Within transition-state theory on PBEsol with r²SCAN+rVV10's prefactor, Au adatom on monolayer WSe2, biaxial tensile strain ε = 3%, single-adatom limit (remark: the same calculation in r2SCAN+rVV10 missed its lab check on barriers; only a scale, as the barrier is under 3 kT) is found to have a jump rate per path along the easiest diffusion direction at 250 °C of 4.2e+10 s⁻¹ and a jump rate per path along the easiest diffusion direction at 400 °C of 7e+10 s⁻¹. Ca diffusion along the Σ5 (210)[001] symmetric tilt grain boundary in fcc Rh was studied in RPBE (remark: the same calculation in r2SCAN missed its lab check), where its energy of Ca in the substitutional position above its ground-state configuration there equals 0.49 eV, its energy difference between the substitutional Ca–vacancy pair on Rh sites and the most stable state of Ca there equals 0.00 eV and its energy penalty for Ca as an interstitial or interstitialcy relative to its most stable state there equals 1.40 eV. Cl on O's site next to Y on Zr's site in monoclinic ZrO2 (P21/c) (charge +1, spin 1/2, on the O site with 3 Zr at a mean 2.09 Å, about C1 symmetry, nucleus: Cl with 2 O at 2.37 to 2.70 Å, 3 Zr at 2.47 to 3.03 Å and 1 Y at 2.74 Å, part of the defect, 2.37 Å from the atom with the most spin) was studied in HSE06 (remark: this charge is never the stable one), where its site spin magnetisation (Voronoi-cell integration) equals 0.137 electrons, its s-orbital spin population in the atom's PAW sphere equals 0.009 electrons, its p contribution to the site's PAW-sphere spin magnetisation equals 0.107 electrons and its Nd↑ − Nd↓ in the atom's PAW sphere equals 0.005 electrons. Within RPBE ΔSCF on r²SCAN+rVV10 geometries, a Cl atom (bonded to Si, and to Ta of the surface; one of 3 alike) of intact adsorbed SiHCl3 on TaN(100) (cubic, clean, distorted) (adsorbed at an areal density of 0.65/nm²) (remark: its lab check passed, but had no case like this; the thin slab distorts; the surface is metastable, as it has a lower form; partly dissociated, with a bond stretched by over 18%; the slab is probably too thin, so it may be 0.4 eV off; at best metastable, as a reacted form is lower) is found to have a binding energy of the Cl 2p3/2 photoemission line (zero at the Fermi level, calibrated using one measured line) of 199.34 eV. Within rev-vdW-DF2//r²SCAN+rVV10, the removal of one surface atom as ZrCl4(g) on bare ZrN(100) following chlorine adsorption, 14.3 × 10¹⁴ cm⁻² Cl added (0.84 nm² supercell) (remark: not checked against measurements; a rebuilt layer, which a real surface needn't reach; an upper bound; its electronic state is in doubt; the slab may be too thin; this coverage is unstable against its neighbours, or a lower structure was missed) is found to have a removal energy of the most easily removed site found, with surface species providing any ligands of 1.54 eV. SiH3N(CH3)2* → SiH2N(CH3)2* + H* on the Si-terminated Mo3Si(110) surface with 3.0 CO/nm² preadsorbed (supercell area of 1.35 nm²) was studied in harmonic transition-state theory on r²SCAN+rVV10//rev-vdW-DF2 (remark: the same calculation in rev-vdW-DF2 missed its lab check on clean surfaces' barriers; may be too fast, as any rise to the separated fragments isn't counted), where its log10 of the forward rate constant in s⁻¹ at 200 °C equals 12.0, its log10 of the forward rate constant in s⁻¹ at 300 °C equals 12.3, its log10 of the forward rate constant in s⁻¹ at 400 °C equals 12.4 and its log10 of the unblocked reaction probability per gas-surface encounter at 300 °C (no blocking by the layer) equals 0.0. Ir(hfac)(CO)2(ads) → Ir(hfac)(CO)(ads) + CO(ads) on Ir(211) bearing 7.7 O atoms per square nanometre (1.82 nm² cell, hfac: hexafluoroacetylacetonate) was studied in harmonic transition-state theory on optB88-vdW//rev-vdW-DF2 (remark: the same calculation in rev-vdW-DF2 missed its lab check on clean surfaces' barriers; the barrier may be far too high, as the path may not begin at the reactant's lowest pose; may be too fast, as any rise to the separated fragments isn't counted), where its log10 of the forward rate constant in s⁻¹ at 200 °C equals 3.9, its log10 of the forward rate constant in s⁻¹ at 300 °C equals 5.6, its log10 of the forward rate constant in s⁻¹ at 400 °C equals 6.8 and its log10 of the unblocked reaction probability per gas-surface encounter at 300 °C (no blocking by the layer) equals -0.1. Within HSE06, interstitial Mn in MgAl2O4 spinel (Fd-3m) (with the pure elements as reservoirs) (remark: a lower state may be missing; a hybrid suits this metal reservoir poorly; not checked against measurements) is found to have a formation energy (EF = Eg/2) of 3.00 eV, a thermodynamically stable charge state at EF = E_VBM + Eg/2 of 2 e, a charge-state +4 formation energy (EF at the VB maximum) of -7.00 eV, a charge-state +3 formation energy (EF at the VB maximum) of -6.14 eV, a charge-state +2 formation energy (EF at the VB maximum) of -4.18 eV and a charge-state +1 formation energy (EF at the VB maximum) of 1.36 eV.